AK13 gives CdZn4Se2Te3 [No. 8] a calculated largest Eg near the Fermi energy of 2.108 eV and a calculated HOMO-LUMO energy gap ΔEHL of 2.108 eV.

Experimentally, ZnTe (F-43m) has a band gap of 2.26 eV (bulk). RS-DDH predicts that ZnTe [P6422] has a calculated largest Eg near the Fermi energy of 0.980 eV and a calculated HOMO-LUMO energy gap ΔEHL of 0.980 eV.

r²SCAN0 predicts that CsCaP [No. 129] has a calculated largest Eg near the Fermi energy of 3.194 eV and a calculated HOMO-LUMO energy gap ΔEHL of 3.194 eV.

DD-r²SCANH predicts that the point defect Va_O (q = 0) (next to 2 Sn and 2 Zn) in Sn2ZnO3 [No. 59] (supercell of 24 atoms) has a calculated largest Eg near the Fermi energy of 1.206 eV and a calculated HOMO-LUMO energy gap ΔEHL of 1.206 eV.

hybrid DFT (HSE06) gives Ga2SiS [No. 122] a calculated largest Eg near the Fermi energy of 2.083 eV and a calculated HOMO-LUMO energy gap ΔEHL of 2.083 eV.

DFT (r2SCAN) gives the point defect Ca_Na in NaLaOsH6 [No. 216] (1 of 8 replaced) (remark: doubtful: the moment doesn't fit the electron count, so bands are partly filled on this k-mesh) a calculated largest Eg near the Fermi energy of 2.764 eV and a calculated HOMO-LUMO energy gap ΔEHL of 0.000 eV.

r²SCAN+rVV10 gives In substituting for Tl (next to 2 At and 4 Br) in Tl4Br3At [Cmmm] (1 in 16) a calculated largest Eg near the Fermi energy of 1.903 eV and a calculated HOMO-LUMO energy gap ΔEHL of 1.903 eV.

As measured, undoped CdP2 (phase not stated) has a band gap of 2.02 eV. v2-sregTM gives the point defect Au_Cd in alpha-cadmium diphosphide (with 25% gold) a calculated largest Eg near the Fermi energy of 1.145 eV and a calculated HOMO-LUMO energy gap ΔEHL of 0.000 eV.